First-principles data

initially bare β-Si3N4(10-10), after adsorbing 4.5 HCl per nm², 1.32 nm² cell by HSE06//r²SCAN+rVV10 (remark: a rebuilt layer, which a real surface needn't reach) -> highest occupied level of the slab's upper half (relative to vacuum) -6.85 eV, lowest unoccupied level of the slab's upper half (relative to vacuum) -1.29 eV
surface obtained by adsorbing 6.0 HCl per nm² on bare a-InGaZnO₄, cell area 1.16 nm² by r²SCAN+rVV10 (remark: a rebuilt layer, which a real surface needn't reach; one patch of a glass that a learned potential made) -> highest occupied level of the slab's upper half (relative to vacuum) -7.63 eV, lowest unoccupied level of the slab's upper half (relative to vacuum) -5.53 eV
F-bearing a-Al₂O₃ in a rearranged geometry after 1:2 exchange of O for F at 5.4 O sites/nm², cell area 1.11 nm² by r²SCAN+rVV10 (remark: a rebuilt layer, which a real surface needn't reach; one patch of a glass that a learned potential made) -> highest occupied level of the slab's upper half (relative to vacuum) -8.46 eV, lowest unoccupied level of the slab's upper half (relative to vacuum) -2.79 eV
rearranged model of F-containing a-HfO₂ with HF adsorbed at an areal density of 3.3 nm⁻², cell area 1.20 nm² by HSE06//r²SCAN+rVV10 (remark: a rebuilt layer, which a real surface needn't reach; one patch of a glass that a learned potential made) -> highest occupied level of the slab's upper half (relative to vacuum) -8.73 eV, lowest unoccupied level of the slab's upper half (relative to vacuum) -2.44 eV
Si(110) with one H on every top Si atom after H→Br exchange of 7.2 per nm², cell area 1.25 nm² by HSE06//r²SCAN+rVV10 (remark: a rebuilt layer, which a real surface needn't reach; r2SCAN+rVV10 missed its lab check on level shifts) -> highest occupied level of the slab's upper half (relative to vacuum) -5.96 eV, lowest unoccupied level of the slab's upper half (relative to vacuum) -4.44 eV
initially adsorbate-free β-Ga₂O₃(010) surface in a rearranged configuration, carrying adsorbed H at 20.4/nm², cell area 1.37 nm² by r²SCAN+rVV10 (remark: a rebuilt layer, which a real surface needn't reach) -> highest occupied level of the slab's upper half (relative to vacuum) -6.88 eV, lowest unoccupied level of the slab's upper half (relative to vacuum) -2.43 eV
hydroxyl-terminated MgO(111) slab (13.1 bridging OH/nm²) that has adsorbed 6.6 HF/nm², cell area 0.92 nm² by HSE06//r²SCAN+rVV10 (remark: a rebuilt layer, which a real surface needn't reach) -> highest occupied level of the slab's upper half (relative to vacuum) -6.73 eV, lowest unoccupied level of the slab's upper half (relative to vacuum) -1.01 eV
initially bare rutile TiO2(110), after adsorbing 2.6 HF per nm², 1.15 nm² cell by HSE06//r²SCAN+rVV10 (remark: a rebuilt layer, which a real surface needn't reach; sensitive to the slab's thickness) -> highest occupied level of the slab's upper half (relative to vacuum) -8.73 eV, lowest unoccupied level of the slab's upper half (relative to vacuum) -4.83 eV
initially bare AlN(10-10), after adsorbing 13.0 Cl per nm², 0.93 nm² cell by r²SCAN+rVV10 (remark: a rebuilt layer, which a real surface needn't reach) -> highest occupied level of the slab's upper half (relative to vacuum) -7.50 eV, lowest unoccupied level of the slab's upper half (relative to vacuum) -4.70 eV
Si0.5Ge0.5(100), with OH on each dimer's Si and H on its Ge, on alternate sides of the row, cell area 1.23 nm² by HSE06//r²SCAN+rVV10 (remark: one random arrangement of the alloy) -> highest occupied level of the slab's upper half (relative to vacuum) -4.96 eV, lowest unoccupied level of the slab's upper half (relative to vacuum) -3.23 eV
SnO₂(110) (rutile, initially clean) following 1:2 O-to-Cl exchange of 4.7 O/nm², cell area 1.29 nm² by HSE06//r²SCAN+rVV10 (remark: sensitive to the slab's thickness) -> highest occupied level of the slab's upper half (relative to vacuum) -7.24 eV, lowest unoccupied level of the slab's upper half (relative to vacuum) -5.61 eV
bare α-quartz SiO2(0001), closed by siloxane bridges, cell area 1.44 nm² by r²SCAN+rVV10 -> highest occupied level of the slab's upper half (relative to vacuum) -8.84 eV, lowest unoccupied level of the slab's upper half (relative to vacuum) -1.56 eV